DFT results

When a freestanding (100)-oriented Hf0.5Zr0.5O2 thin film 6 cation layers thick, cut from the ferroelectric orthorhombic Pca2_1 phase (polar axis: c, ordering: alternate Hf/Zr planes, surface substitution: O → NH, count on each face: 1 per 26 Å² cell) is calculated with HSE06 on r²SCAN+rVV10 geometries (remark: not checked against measurements; the bare film is only metastable), the ΔE_rxn of the bare slab with NH3, evolving H2O, per O exchanged for NH (negative if exothermic) is 1.023 eV.

When a free-standing (001) film of 6 cation layers cut from polar orthorhombic (Pca21) ZrO2 (polar axis c, 1×2 cell, with 3 × (OH⁻ added on the positive face and H⁺ added on the negative face) per 53 Å² cell) is calculated with HSE06 on r²SCAN+rVV10 geometries (remark: not checked against measurements; includes the effect of the field from its faces' net charge; rough, as the bare film leaves this phase), the reaction energy relative to the bare film per pair of charges added to the surfaces, with uptake of H2O (negative if favorable) is -1.180 eV.